Calculated properties

Ru(acac)2(ad) + H(ad) → Ru(acac)(ad) + acacH(ad) on the (10-11) face of ruthenium, Hacac: acetylacetone (enol), acac: acetylacetonate / harmonic transition-state theory on optB88-vdW//rev-vdW-DF2 (remark: the same calculation in rev-vdW-DF2 missed its lab check on barriers; only an estimate, as no saddle converged) / log10 of the forward rate constant in s⁻¹ at 200 °C, per site at unit coverages -5.2 / log10 of the forward rate constant in s⁻¹ at 300 °C, per site at unit coverages -1.8 / log10 of the forward rate constant in s⁻¹ at 400 °C, per site at unit coverages 0.7
chlorine incorporated in place of oxygen in an amorphous In-Zn-O network (In-to-Zn ratio of 2 to 1), E_F = E_C, with ½Cl2 and ½O2 as reference states / HSE06 (remark: a learned potential made the glass; not checked against measurements; some sites trap no further electrons) / site-to-site variation (standard deviation) of ΔH_f for the defect with charge +1 0.34 eV
gaseous pentaethoxoniobium (Nb(OEt)5), C atom (bonded to 2 H, O and C; one of 5 alike), one molecule in free space / PBEsol ΔSCF on r2SCAN+rVV10 geometries (remark: its lab check passed, but lacked some of these elements) / C 1s ionization potential (IP, relative to vacuum, aligned to one experimental line) 291.63 eV / shift in C 1s core ionisation energy relative to carbon attached to 4 H in CH4 gas 0.79 eV
bare m-HfO2(001) in a rearranged geometry after 1:2 exchange of oxygen for chlorine at 2.8 O sites/nm², reaction O(surface) + Cl2(g) → 2 Cl(surface) + 1/2 O2(g), 1.05 nm² surface cell / r2SCAN+rVV10 (remark: not checked against measurements; a rebuilt layer, which a real surface needn't reach) / integral reaction energy at this coverage, averaged from zero coverage -1.43 eV
the gas-phase dissociative ionization e⁻ + AlHPh → AlPh + H⁺ + 2 e⁻ / ωB97M-V//ωB97X-D3(BJ) (remark: not checked against measurements) / thermochemical threshold at 0 K 15.29 eV
a-In–Ga–Zn–O with cation ratio In:Ga:Zn = 1:1:2, O atom (bonded to 2 Ga and 2 Zn at 1.94 to 2.09 Å), sample 6, generated by quenching, no defect introduced / r2SCAN with semicore states (remark: such values missed their lab check; a learned potential made the glass) / NQCC C_Q for ¹⁷O -1.63 MHz
bare NiAl (110) substrate, C atom (bonded to 3 H and Si; one of 3 alike) of intact adsorbed SiHMe3, adsorbate coverage of 1.08 per nm² / PBEsol ΔSCF on r2SCAN+rVV10 geometries (remark: not checked against measurements; the hole is probably overscreened in this small cell) / core-level C 1s binding-energy shift (relative to C bonded to 3 H and Si in gaseous SiHMe3, after adding the adsorbate-free surface's work function) -0.73 eV
gas-phase dissociation InMe(PH3) → In(PH3) + CH3 / r2SCAN-D4//ωB97X-D3(BJ) (remark: not checked against measurements) / dissociation energy at 0 K 1.99 eV
F⁻ + CrF⁺ ion-pair channel of gas-phase CrF2 under electron impact / CCSD(T)//ωB97X-D3(BJ) (remark: not checked against measurements) / thermochemical threshold at 0 K 9.93 eV
SiClF3 adsorbed on Ru/Si-terminated CsCl-type RuSi(110) / detailed balance with unit sticking on r2SCAN+rVV10//rev-vdW-DF2 (remark: the same calculation in rev-vdW-DF2 missed its lab check on binding energies) / base-10 logarithm of the desorption rate constant in s⁻¹ at 200 °C 12.6 / base-10 logarithm of the desorption rate constant in s⁻¹ at 300 °C 13.1 / base-10 logarithm of the desorption rate constant in s⁻¹ at 400 °C 13.3
PH3_ad → PH2_ad + H_ad on δ-Ni2Si (100) (Ni-terminated, axes b < a < c) / harmonic transition-state theory on RPBE//rev-vdW-DF2 / log10 of the forward rate coefficient in s⁻¹ at 200 °C 10.1 / log10 of the forward rate coefficient in s⁻¹ at 300 °C 10.5 / log10 of the forward rate coefficient in s⁻¹ at 400 °C 10.7 / log10 of the backward rate constant in site⁻¹ s⁻¹ at 300 °C and unit coverages 8.5 / log10 of the probability of reaction per surface impingement from the gas at 300 °C 0.0
gaseous YCl3(NHMe2) / PBE0-D3(BJ) / Y-L bond length (L bound through Cl) 2.467 Å / Y-L bond length (L bound through N) 2.402 Å / IAO partial charge of the central Y atom 1.20 e / q(Y) of the central atom from Bader analysis 2.13 e